Computed values

DFT (r2SCAN) gives SnPd2Sr (Pnma) a heat of formation of -0.7 eV atom⁻¹.